{"compound": "a single Sn adatom on Pd(111)", "method": "PBEsol", "shortest interatomic distance to Pd at the top of the lowest hopping barrier [Å]": 2.52, "perpendicular height at the transition state for the most favourable hop, referenced to the clean surface's highest atom [Å]": 2.00, "Bader charge at the saddle point of the lowest-barrier hop [e]": 0.66, "absolute value of the Hirshfeld-projected spin moment on the adatom, easiest-hop TS [Bohr magnetons]": 0.00}